First-principles data

Within r²SCAN+rVV10, cubic GeNbRh (space group #216) (temperature: 300, grain: 20) is found to have a lattice thermal conductivity along c at 300 K by the Boltzmann equation in r2SCAN of 36.36 W/(m K).
Within DFT (r2SCAN), tetragonal MgPb4S4Se (space group #87) is found to have an energy of formation of -0.8 eV per atom.